An O atom (bonded to 2 In and 1 Ga; 3.17 Å from the defect) at interstitial H (charge -1; as a hydroxyl; nearest metals Ga at 2.5 Å, Ga at 2.5 Å, Zn at 2.6 Å, Zn at 3.0 Å and In at 3.3 Å) in InGaZnO$_4$ (amorphous) was studied in r²SCAN (remark: not checked against measurements; a learned potential made the glass; it may ionize in a larger cell; metals trap two of the electrons, and in HSE06 such forms are almost never as stable as charge +1; includes a lasting rearrangement of the glass; without the cell's charged background, about 0.2 eV higher per unit of positive charge; with the core hole its sign may differ), where its O 1s binding energy shift without final-state effects, relative to the O average in the defect-free film equals -0.15 eV and its O 1s binding energy shift in the initial-state approximation, relative to the same atom without the defect equals -0.09 eV.
Within HISS, As on O's site in α-quartz SiO2 (space group P3221) (net spin 0 μB at charge +3 and 1 μB at charge +2) (remark: it has rearranged away from the named sites; an unsure charge correction; a lower state was found; this method missed its lab check) is found to have a charge-state transition level (2+/3+) referenced to the VBM of 1.83 eV and a charge-state transition level (2+/3+) under the CBM of 7.15 eV.